DFT results

Rb2CeBr8 in C2/m | r2SCAN+rVV10 | layer thickness between outermost atomic planes: 3.77 Å | interlayer distance in the bulk crystal: 5.49 Å | shortest interatomic distance between layers: 3.75 Å
GeSb₃ in No. 166 | r2SCAN+rVV10 | layer thickness between outermost atomic planes: 1.69 Å | layer strain upon isolation from the bulk: -1.6 % | interlayer distance in the bulk crystal: 3.84 Å | shortest interatomic distance between layers: 3.33 Å